Computed values

formula  space group  case  theory  50% thermal conductivity accumulation frequency at 100 nm grain size [cm^-1]  90% thermal conductivity accumulation frequency at 100 nm grain size [cm^-1]
Ag₂MgSnTe₄  I4̄2m  at 300 K  r2SCAN+rVV10  30  74
Li2SrSnS4  I-42m  at 600 K  r²SCAN  59  171